First-principles data

(CH3)3CNH2 adsorbed on the Mo (111) facet was studied in detailed balance with unit sticking on RPBE//rev-vdW-DF2 (remark: the same calculation in rev-vdW-DF2 missed its lab check on binding energies), where its base-10 logarithm of the desorption rate constant in s⁻¹ at 200 °C equals 11.3, its base-10 logarithm of the desorption rate constant in s⁻¹ at 300 °C equals 12.2 and its base-10 logarithm of the desorption rate constant in s⁻¹ at 400 °C equals 12.8.